## Mg5Zn3O8 [P2/m], Li substituting for Mg (site 2 of 3), 1/10 substitution
HSE results
remark: doubtful: it includes the strain energy of another functional's geometry
ΔE_sub: 4.16 eV

## MgS2O7 [P-1], V substituting for S (4-fold site), 1 in 8
r²SCAN results
ΔE_sub: -1.41 eV